{"formula": "α-cristobalite SiO2(101) with 4.9 single silanols per nm²", "case": "gain peak (mostly the antisymmetric C-H stretch of CH3 bonded to N) in the infrared difference spectrum (after less before, reacting groups only, field normal to the surface, 20 cm-1 line width) of the step La-O-H* + Hf(NMe2)4 → La-O-Hf(NMe2)3* + HNMe2 (earlier: LaCp3 binds at O-H and loses Cp as CpH, then H2O replaces the grafted group's Cp with OH, releasing CpH (twice)), 1.6 nm² cell", "xc": "r²SCAN+rVV10", "remark": "such values missed their lab check in r2SCAN+rVV10; other bonds also changed, which the equation doesn't show; the product may have lower forms", "harmonic vibrational frequency [cm-1]": 3027}